Mg-Al compound Mg7Al (space group P-6m2, #187) / DFT (r2SCAN) / formation energy 0.0 eV per atom
ScAu8Ga2 (space group P-1) / DFT (r2SCAN) / formation energy -0.3 eV per atom
platinum zinc antimonide Pt9ZnSb2 (space group P4/mmm, #123) / DFT (r2SCAN) / formation energy -0.3 eV per atom
yttrium nickel telluride Y5Ni2Te2 (space group Cmcm, #63) / r²SCAN+rVV10 / formation energy -0.9 eV per atom
C12H10HgSe2 (space group P21/c) / r²SCAN+rVV10 / formation energy 0.0 eV per atom
calcium iron platinum germanide Ca2FePt4Ge3 (space group P-4m2, #115) / DFT (r2SCAN) / formation energy -0.8 eV per atom
rhodium vanadium selenide RhVSe4 (space group Pmn2_1, #31) / r²SCAN+rVV10 / formation energy -0.7 eV per atom
La-Co-Zn compound La2Co5Zn12 (space group R-3m, #166) / DFT (r2SCAN) / formation energy -0.2 eV per atom
VPO4F (space group P-1, #2) / r²SCAN+U / formation energy -2.5 eV per atom
Pd-Pt-Ga compound Pd3Pt3Ga2 (space group Pmmm, #47) / DFT (r2SCAN) / formation energy -0.5 eV per atom
La3Cu4Ge2 (space group C2/m) / DFT (r2SCAN) / formation energy -0.5 eV per atom
mercury iron sulfide HgFe2S2 (space group I4/mmm, #139) / r²SCAN+rVV10 / formation energy -0.4 eV per atom